Computed values

LaScMo10 (I4/mmm, #139) | r²SCAN | formation energy: 0.19 eV per atom
C40 VSi2 (P6422) | r²SCAN | length of lattice vector a: 4.532 angstrom | c-axis length: 6.321 angstrom | crystallographic density D_x: 4.746 g/cc | average nearest-neighbor distance: 2.472 angstrom; vs lab value: a = 4.571 Å (hexagonal), density 4.627 g/cm³ (X-ray)
SrCu (R-3m), -3% uniaxial strain along [0001] | SevenNet-l3i5 (machine-learned potential) | E_strained − E_unstrained: 2.357 meV/atom | applied uniaxial stress (σ > 0 for tension): -0.792 GPa
NiCu2In4 (R-3m, #166), +1% equibiaxial strain in (0001) | PET-MAD-S 1.6 (machine-learned potential) | lowest zone-center optical phonon frequency (negative if imaginary): 69.80 cm-1
ScPtZn (I4mm, #107) | r²SCAN | volume per atom: 16.6 Å^3/atom
WZrSi2 (P21/m, #11) | optPBE-vdW | formation energy: -0.33 eV per atom
TaIr2Cu (I4/mmm, #139), +0.8% equibiaxial strain in (001) | BLYP | volume per atom: 15.6 Å^3/atom
MgTaPt2 (Pmm2, #25) | GGA-PBEsol (remark: without LO-TO splitting) | highest phonon wavenumber at q = 0 (without LO–TO splitting): 287 cm-1
Al2B3N5 (R3m, #160) | PET-OMat-S (machine-learned potential) | volume per atom: 7.8 Å^3/atom
ilmenite-type ZnSnO3, uniaxial strain ε = +2.4% along [0001] | rigid-ion Morse (force field) | volume per atom: 11.4 Å^3/atom
InPSSe3 (P1, #1) | GGA-PBEsol | m_e*: 0.93 m_0
InB3N3As (P3m1, #156) | WC (remark: doubtful: it includes the strain energy of another functional's geometry) | formation energy: -0.06 eV per atom